Formula; Space group; Method; Remark; Calculated band gap [eV]
Cu1 O5 Se2; C2/c; r2SCAN+D3(BJ); not the ground state; 0.94